Computed values

Compound	Space group	Method	Density of states N(E) averaged over approximately E_F ± 0.4 eV [states/eV per atom]
In2GaTe2Se	I4mm	r²SCAN+D3(BJ)	0.413